Simulation summary

formula  case  method  mean Bader charge of Gd [e]  mean Bader charge of Hf [e]  mean Bader charge of Zr [e]  mean Bader charge of O [e]
polar orthorhombic Hf<sub>0.5</sub>Zr<sub>0.5</sub>O<sub>2</sub> (space group 29) with cation-site Gd at 6.25% and compensating O vacancies on 1.56% of the O sublattice  clamped to the polar phase's (001) plane at +2% biaxial strain, in its own lowest orientation, one quasi-random Hf15Zr15Gd2O63 cell  r2SCAN+rVV10  2.20  2.73  2.69  -1.36